Calculated properties

formula & space group & case & theory & result & experimental value \\
\hline
Sn₂Ge₂S₄Te₃Se & - & two-dimensional (2D) nanosheet & PBE+D3(BJ) & calculated band gap Eg 0.00 eV & - \\
chalcopyrite copper aluminum telluride & - & Zn_Al defect, 1 in 8 & DFT-PBE & substitutional energy 0.38 eV & - \\
ordered Sn₀.₂₅Si₀.₇₅ & P-6m2, hexagonal & V_Sn× defect, 32-atom cell & DFT (r2SCAN) & mean outward NN displacement Δr around the defect -0.825 Å; greatest distance moved by any host atom 2.867 Å & - \\
Ta₄ZrC₅ & Immm, orthorhombic & (010) facet, 4.5 Å film & MACE-MPA-0 (machine-learned potential) & surface energy 1.99 J/m² & - \\
In3GaN4 & P3m1 & neutral In vacancy (site 1 of 3), 32-atom cell & hybrid DFT (HSE06) & calculated largest spacing between adjacent energy levels near the Fermi level 0.939 eV; calculated highest occupied to lowest unoccupied eigenvalue gap 0.939 eV; total spin magnetic moment of the cell 3 μB; largest local magnetic moment (spin contribution) 0.608 μB & - \\
ordered Nb₃Al₀.₅In₀.₅ & Pm-3, cubic & - & DFT-PBEsol & DOS near EF (about ±0.4 eV) 1.249 states/eV per atom; ω_max(Γ) of the simulation cell 283.8 1/cm & - \\
rock-salt lead(II) selenide & - & (001) facet, 9.2 Å film & HSE03 & CBM depth below vacuum 3.54 eV & PbSe (Fm-3m): electron affinity 4.2 eV \\
AlB₃P₂As₂ & R3m, rhombohedral & (11-20) facet, 6.8 Å film & DFT (LDA) & E_vac − E_VBM 5.44 eV & - \\
HfTi5N6 & C2/m & (100) surface, 4.5 Å film & MACE-MPA-0 (machine-learned potential) & surface energy 2.75 J/m² & - \\
FeNi & - & film, in (001) orientation,, about 9 Å thick ({10-10} on the underlying hexagonal axes), with Mn for the outermost Fe & DFT-PBEsol & DOS near EF (about ±0.2 eV) 1.067 states/eV per atom; spin polarisation near the Fermi level -32.96 %; largest local magnetic moment (spin contribution) 3.220 μB & - \\
4H-silicon carbide & - & Ga_Si defect (site 1 of 2), 1 in 16 & PET-OMAD-S (machine-learned potential) & substitutional energy 2.30 eV & - \\
ordered Mg₀.₅Cd₀.₅F₂ & P4/mmm, tetragonal & - & CHGNet 0.3.0 (machine-learned potential) & volume per atom 12.2 Å³ per atom & - \\